crystal; system; functional; remark; result
Si–C bond cleavage in Si(OH)3-CH2SiH3 (SiC or SiCO cluster model) via acid hydrolysis with H3O⁺ in water; 1 further explicit water, etchant at 1 mol/L, an alternative to the lowest path found, direct path with no adduct; DLPNO-CCSD(T)/CBS//B3LYP-D4 plus ωB97M-V/SMD solvation; "this method missed its lab check; with so few waters the separated reactants lie too high, so the etchant seems too reactive"; Gibbs energy barrier at 25 °C (largest rise from the reactants or any minimum reached first) 156.6 kJ/mol
aqueous cleavage of the Sb-O bond of Sb(OH)2-OSb(OH)2 (a cluster model of the native oxide of a III-V compound of Sb) by H2O2 (keeping its O-O bond); 3 extra explicit H2O, [etchant] = 1 M, associative pathway; ωB97M-V/SMD//B3LYP-D4; this method missed its lab check; "Gibbs energy barrier at 25 °C (largest rise from the reactants or any minimum reached first) 75.6 kJ/mol; log10 of the Eyring rate per bond in s⁻¹ (25 °C, 1 mol/L of etchant) -0.5; log10 of the second-order Eyring rate constant per bond in L mol⁻¹ s⁻¹ (25 °C, dilute limit) -0.5"
hydrolytic cleavage of the silicon–oxygen bond of the SiO2 model compound Si(OH)3-OSiF3 by H2O in an aqueous medium; associative reaction in pure water with 3 more waters included explicitly, alternative to the lowest route found; LC-ωPBE-D3(BJ)/SMD//B3LYP-D4; this method missed its lab check; Gibbs energy barrier at 25 °C (largest rise from the reactants or any minimum reached first) 86.0 kJ/mol
wet-etch step in which aqueous F⁻ breaks the Ge-O bond of the GeO2 cluster model Ge(OH)F2-OGe(OH)3; 3 additional explicit waters, etchant concentration 1 mol/L, associative mechanism, alternative to the lowest-energy path located; r2SCAN-D4/SMD//B3LYP-D4; this method missed its lab check; Gibbs energy barrier at 25 °C (largest rise from the reactants or any minimum reached first) 35.7 kJ/mol
the aqueous cleavage of the B-N bond of B(OH)2-NHSiH3 (a cluster model of SiBN) by F⁻; 3 further explicit waters, etchant at 1 mol/L, associative path; ωB97M-V/SMD//B3LYP-D4; this method missed its lab check; "Gibbs energy barrier at 25 °C (largest rise from the reactants or any minimum reached first) 72.5 kJ/mol; log10 of the Eyring rate per bond in s⁻¹ (25 °C, 1 mol/L of etchant) 0.1; log10 of the second-order Eyring rate constant per bond in L mol⁻¹ s⁻¹ (25 °C, dilute limit) 0.1"
Ge(GeH3)2(OH)-GeH3 + CH3COOOH reaction (aqueous Ge-Ge oxidation, cluster model of Ge); one-step oxidation pathway at c_etchant = 1 M, model with 3 additional explicit H₂O; LC-ωPBE-D3(BJ)/SMD//B3LYP-D4; "this method missed its lab check; B3LYP-D4 and ωB97M-V disagree, so the saddle may be misplaced; ωB97M-V's barriers for Ge and SiGe are far above those from measured etch rates"; "Gibbs energy barrier at 25 °C (largest rise from the reactants or any minimum reached first) 157.0 kJ/mol; log10 of the Eyring rate per bond in s⁻¹ (25 °C, 1 mol/L of etchant) -14.7"
Si-O hydrolysis aided by H2PO4⁻ (aqueous, SiO2 modeled as the cluster Si(OH)2F-OSi(OH)3); 3 extra explicit H2O, [etchant] = 1 M, associative pathway; LC-ωPBE-D3(BJ)/SMD//B3LYP-D4; this method missed its lab check; "Gibbs energy barrier at 25 °C (largest rise from the reactants or any minimum reached first) 59.2 kJ/mol; log10 of the Eyring rate per bond in s⁻¹ (25 °C, 1 mol/L of etchant) 2.4"
wet-etch step in which HF2⁻(aq) cleaves the Si-Si bond of SiH3-SiH3 (cluster model of Si); 3 extra explicit H2O, [etchant] = 1 M, associative pathway; ωB97M-V/C-PCM//B3LYP-D4; this method missed its lab check; "Gibbs energy barrier at 25 °C (largest rise from the reactants or any minimum reached first) 93.4 kJ/mol; log10 of the Eyring rate per bond in s⁻¹ (25 °C, 1 mol/L of etchant) -3.6"
aqueous cleavage of the Si-Si bond of Si(OH)-Si under the dimer of a nine-atom cage cut from Si(100) and capped with H (a cluster model of silicon) by water; direct pathway with no adduct intermediate, in pure water, 3 extra water molecules treated explicitly; r2SCAN-D4/SMD//B3LYP-D4; this method missed its lab check; "Gibbs energy barrier at 25 °C (largest rise from the reactants or any minimum reached first) 87.9 kJ/mol; log10 of the Eyring rate per bond in s⁻¹ (25 °C, in pure water) -2.6"
aqueous cleavage of the Si-O bond of Si(OH)2-O in the ring Si(OH)2O(SiH2O)3 (a cluster model of SiO2) by water (helped by H3PO4); 3 additional explicit waters, etchant concentration 1 mol/L, associative mechanism, alternative to the lowest-energy path located; PBE0-D3(BJ)/SMD//B3LYP-D4; this method missed its lab check; Gibbs energy barrier at 25 °C (largest rise from the reactants or any minimum reached first) 86.7 kJ/mol
the aqueous cleavage of the Si-O bond of Si(OH)3-OC2H5 (a cluster model of deposited SiO2) by HF2⁻; 3 further explicit waters, etchant at 1 mol/L, an alternative to the lowest path found, associative path; ωB97M-V/SMD//B3LYP-D4; this method missed its lab check; Gibbs energy barrier at 25 °C (largest rise from the reactants or any minimum reached first) 47.2 kJ/mol
aqueous-phase hydrolysis by H2O of the Si–N bond of the SiO_xN_y model cluster Si(OSiH3)(NH2)2-NHSiH3; microsolvated by 3 additional waters, in pure water, associative channel; ωB97M-V/SMD//B3LYP-D4; "this method missed its lab check; ωB97M-V's Si-N barriers are far below those from measured etch rates"; "Gibbs energy barrier at 25 °C (largest rise from the reactants or any minimum reached first) 83.7 kJ/mol; log10 of the Eyring rate per bond in s⁻¹ (25 °C, in pure water) -1.9"
hydrolysis of the Si–N bond in the silicon nitride cluster model Si(NH2)2F-NHSiH3 by water in aqueous solution; microsolvated by 3 additional waters, in pure water, associative channel; PBE0-D3(BJ)/SMD//B3LYP-D4; "this method missed its lab check; ωB97M-V's Si-N barriers are far below those from measured etch rates"; "Gibbs energy barrier at 25 °C (largest rise from the reactants or any minimum reached first) 51.1 kJ/mol; log10 of the Eyring rate per bond in s⁻¹ (25 °C, in pure water) 3.8"
wet-etch step in which aqueous Cl⁻ breaks the Mo-O bond of the MoO3 cluster model MoO2(OH)-OMoO2OH; explicit solvation by 3 further H2O, 1 mol dm⁻³ etchant, mechanism in which the metal first coordinates the new ligand; ωB97M-V/SMD//B3LYP-D4; "this method missed its lab check; the metal has fewer neighbors than in many solids, so may react far more easily than its film; the metal may hold too few waters; ωB97M-V's barriers on metals are below measured ones; forms with a further bridge, which can be much lower, were left out"; "Gibbs energy barrier at 25 °C (largest rise from the reactants or any minimum reached first) 33.1 kJ/mol; log10 of the Eyring rate per bond in s⁻¹ (25 °C, 1 mol/L of etchant) 7.0"
reaction of HF with GaCl2(H2O)–PH2 (model compound for GaP) that cleaves the Ga–P linkage in aqueous solution; explicit solvation by 3 further H2O, 1 mol dm⁻³ etchant, mechanism in which the metal first coordinates the new ligand; LC-ωPBE-D3(BJ)/SMD//B3LYP-D4; "this method missed its lab check; the metal has fewer neighbors than in many solids, so may react far more easily than its film; the metal may hold too few waters; ωB97M-V's barriers on metals are below measured ones"; "Gibbs energy barrier at 25 °C (largest rise from the reactants or any minimum reached first) 32.0 kJ/mol; log10 of the Eyring rate per bond in s⁻¹ (25 °C, 1 mol/L of etchant) 7.2"
the aqueous oxidation of the Si-H bond of SiH(GeH3)2-H (a cluster model of SiGe) by H2O2; 3 further explicit waters, etchant at 1 mol/L, an alternative to the lowest path found, one-step oxidation; ωB97M-V/SMD//B3LYP-D4; "this method missed its lab check; a closed shell was kept, though an open one is lower; probably too high, as this functional overestimates saddles with a long O-O bond"; Gibbs energy barrier at 25 °C (largest rise from the reactants or any minimum reached first) 184.5 kJ/mol